tetragonal Sr3HfSnO7 in No. 107, fixed Ca3HfSnO7 cell / HSE06 / calculated band-gap energy: 5.4 eV